HISS gives an O vacancy with added OH near the interface of nitrided SiO2 on the polar faces of 4H-SiC (0.9 Å from interface 1 on the nitrided amorphous SiO2 side, Si face (0001) of 4H-SiC) (remark: one site in one model; a metastable level in HSE06; a lower structure may be missing; the same calculation in HSE06 missed its lab check) a 0/-1 CTL referenced to the 4H-SiC VBM of 3.33 eV.